DFT results

With Stillinger-Weber (force field), we obtain for CdZnSSe (No. 160) a cell volume per atom of 24 Å3/atom. With PBEsol, we obtain for Se substituting for S in Mg3ZnS2Te2 (Cmm2) (1 in 8) a lattice constant a of 8.428 Å, a lattice constant b of 8.540 Å, a c of 5.921 Å, an avg. dopant–NN distance (4 neighbors) of 2.574 Å and a lattice volume change on a per-atom basis of 0.939 %. Calculations on Cl_O (site 2 of 3) in Al2O3 (No. 160) (substituted fraction x = 1/21) with r²SCAN+rVV10 (remark: doubtful: it includes the strain energy of another functional's geometry) yield a substitution energy of 7.5 eV. With PW91, we obtain for TaNb2C3(001) surface (No. 139) (thickness t = 13.5 Å) an electronic density of states near the Fermi level (within about 0.2 eV) of 0.326 states/eV per atom. With PBEsol, we obtain for CoCuAl2(100) surface (No. 31) (thickness t = 8.2 Å) a work function Φ of 4.7 eV. With PBEsol, we obtain for Te_P (site 1 of 2) in GaAl4P2Sb3 (No. 8) (substituted fraction x = 1/6) (remark: doubtful) a net spin magnetic moment per cell of 0.107 μ_B and a maximum site-projected spin moment of 0.004 μ_B. With PET-OMat-S (machine-learned potential), we obtain for Al4AsSb3 (No. 215) a shear modulus (VRH average) of 30.34 GPa, a VRH-averaged elastic modulus E of 76.15 GPa, a C11 of 79.65 GPa, a C12 of 37.89 GPa, a C44 of 38.97 GPa and a highest Γ-point phonon frequency of the simulation cell of 341.2 cm^-1. With PBE, we obtain for KLaHf2O6 (Imm2) a formation energy per atom of -3.2 eV/atom. Calculations on Li3La3Si4 (No. 38) with MACE-MPA-0 (machine-learned potential) yield a cell volume per atom of 24 Å3/atom. Calculations on a two-dimensional structure of ScGe2SbS5 (No. 156) (layer count 1) with r2SCAN (remark: doubtful: it includes the strain energy of another functional's geometry) yield a formation energy per atom of -0.7 eV/atom. With PBEsol, we obtain for Ga2AlInO6 (R3) a cell volume per atom of 10 Å3/atom. With PBEsol, we obtain for CdZnPF(11-20) surface (No. 187) (thickness t = 4.0 Å) a theoretical smallest valence-to-conduction band gap at the same k-point of 2.275 eV. Calculations on spinel MgIn2O4 (Fd-3m) with revPBE+D3(BJ) (remark: doubtful) yield a hole eff. mass (directional harmonic avg.) of 1.490 m0. With LDA, we obtain for the (110) surface of fluorite-type CoSi2 (Fm-3m) (9.4 Å film) an electronic density of states near the Fermi level (within about 0.2 eV) of 0.555 states/eV per atom. With r2SCAN, we obtain for Pb6Te2SSe3 (No. 8) a formation energy per atom of -0.6 eV/atom. With LDA, we obtain for KInS2(11-20) surface (No. 166) (thickness t = 7.8 Å) an EA of 3.1 eV. With PBE, we obtain for RuPt4(001) surface (No. 71) (thickness t = 20.7 Å) a work function Φ of 5.0 eV. Calculations on Pb_V in Ti2TaVSi4 (No. 25) (substituted fraction x = 1/4) with vdW-DF-cx (remark: doubtful: it includes the strain energy of another functional's geometry) yield a substitution energy of 2.9 eV. Calculations on the (11-20) surface of GaAlSb2 (P3m1) (4.4 Å film) with PBE yield a VBM depth below vacuum of 5.2 eV. Calculations on the (11-20) surface of MgZnSSe (P3m1) (12.1 Å film) with revPBE+D3(BJ) yield a theoretical electronic band gap of 2.5 eV. With LDA, we obtain for the (001) surface of HfWO4 (P21/c) (10.2 Å film) a surface energy γ of 1.1 J/m^2. With PBEsol, we obtain for wurtzite ZnS(11-20) surface (No. 186) (thickness t = 3.8 Å) a VBM depth below vacuum of 6.4 eV. In experiments on ZnS (phase not stated), the ionisation energy is 7.5 eV. Calculations on SnGeSTe (No. 160) with TASK yield a theoretical widest band gap in the vicinity of the Fermi level of 0.527 eV and a theoretical energy gap between occupied and unoccupied states of 0.527 eV. With PBEsol, we obtain for PdNi(100) surface (No. 12) (thickness t = 12.8 Å) a surface energy γ of 1.9 J/m^2.